CuNiCo (C2/m, No. 12), (100) face, thickness t = 6.1 Å; DFT-PBE; magnetization M 0.74 Bohr magnetons per atom
Zr₂CAl MAX phase (P6₃/mmc, No. 194), (101̄0) face, thickness t = 5.7 Å; DFT-PBEsol; D(E) averaged from about 0.2 eV below to about 0.2 eV above EF 0.890 states/eV per atom
AlBr3 (C2/m), sheet, 2 layers; HSE06@PBE; EA 2.76 eV
W₂SSe₃ (P3m1, No. 156), neutral selenium vacancy (VSe) (site 2 of 3), 24-atom supercell, referenced to the pure elements; PBE+D3(BJ); E_form 3.14 eV